With PBEsol, we obtain for Ba4In2TeSe7 [P1] (remark: doubtful: the cell and its end members may not have kept one structure) an energy of mixing from Ba2InTe4 and Ba2InSe4 in the P21/m structure of -5.224 meV/atom.